1. Sr2UCu2S5 (C2/m): r2SCAN (remark: doubtful: it includes the strain energy of another functional's geometry) heat of formation -1.66 eV atom⁻¹
2. In3SnBi (P-1): PBEsol density of states within about 0.4 eV of the Fermi energy 0.469 states/eV per atom
3. Mo4Cr (110) surface (I4/m), d_slab = 9.7 Å: r2SCAN average nearest-neighbour interatomic distance 2.549 angstrom, film thickness t from the outermost nuclear positions 8.273 angstrom, minimum distance between any two atoms 2.415 angstrom
4. BaTi2AlO6 (Cm): HSE06 calculated largest Eg near the Fermi energy 1.898 eV, calculated energy separation between the highest filled and lowest empty states 1.718 eV, largest local magnetic moment (spin contribution) 0.750 μ_B
5. Co2FeSi (Fm-3m), substitutional aluminum on the cobalt site (Al_Co), 1/16 substitution: PBEsol density of states within about 0.4 eV of the Fermi energy 1.088 states/eV per atom, spin polarisation near the Fermi level -66.67 %, total spin magnetic moment of the cell 39.98 μ_B, largest local magnetic moment (spin contribution) 2.703 μ_B
6. CaMg6Y2 (P-31m), neutral missing calcium atom (v_Ca), 54-site supercell, all Δμ = 0 relative to the elemental phases: PBEsol E_f 1.06 eV
7. ThCr2Si2-type RbCo2Se2 (I4/mmm): r2SCAN cell length a 3.840 angstrom, c-axis length 14.87 angstrom, crystallographic density Dx 5.473 g/cc, average nearest-neighbour interatomic distance 2.662 angstrom, minimum distance between any two atoms 2.456 angstrom
8. ZrPd9Sb2 (P4/mmm), neutral missing palladium atom (v_Pd) (site 1 of 4), 24-site supercell, all Δμ = 0 relative to the elemental phases: PET-OMat-S (machine-learned potential) E_f 2.07 eV